Computed values

In experiments on Cu (Fm-3m), the resistivity is 1.67 μΩ cm (293 K, bulk). GGA-PBEsol predicts that hcp Cu has a ρ(300 K) of 2.1 micro-ohm cm.